DFT results

In experiments on Nb3As (Ti3P type, P42/n), the band gap is 0 eV (a metal, no gap). PBEsol+DMFT gives Nb<sub>3</sub>As (space group Pm-3n, no. 223) a calculated band gap of 0.0 eV. DFT-PBEsol gives Sn<sub>2</sub>Y<sub>4</sub>N (space group I4/mmm, no. 139) a resistivity at 300 K of 109 μΩ cm. DFT-r2SCAN gives CsAlSeS (space group Ama2) a lattice constant a of 5.950 Å, a lattice constant b of 12.80 Å, a lattice constant c of 7.673 Å, a density of 3.080 g/cm³, a mean distance to the nearest neighbour of 2.630 Å and a shortest distance from Cs to its first shell of neighbours of 3.615 Å. r2SCAN+D3(BJ) predicts that Bi<sub>4</sub>Sb<sub>2</sub>S<sub>3</sub> (space group P-3m1, no. 164) has a lattice constant a of 4.229 Å, a lattice constant c of 16.48 Å, a density of 7.650 g/cm³ and a mean distance to the nearest neighbour of 2.900 Å.